Task: estimate the transition-state theory on rev-vdW-DF2//r²SCAN+rVV10 (no better than guessing on published processes) result for the initial uptake of bis(ethylbenzene)molybdenum after the inhibitor acetic acid (100 Pa; a full layer wherever it stays) on pristine Mo(110) compared to a-SiO₂ with a surface OH density of 4.1 per nm² (under 10 Pa of precursor) (remark: this method missed its lab check on sticking probabilities; first steps on ideal surfaces, not a film's selectivity; one patch of a glass that a learned potential made; the slab has a lower form; this approach missed its lab check on selectivity; uptake on SiO2 is rough).
Answer: log10 of the Mo(110)/SiO₂ uptake rate ratio at 150 °C 0.9